Simulation summary

orthorhombic CoNi2 (001) (space group Immm, orthorhombic) (d_slab = 14.7 Å) was studied in HISS (remark: doubtful: the cells may be in different spin or electronic states, so their differences needn't come from the stated change), where its E_vac − EF equals 4.15 eV. The (110) surface of Cu4As (space group I4/m) (8.2 Å film) was studied in GGA-PBEsol, where its E_vac − EF equals 5.05 eV.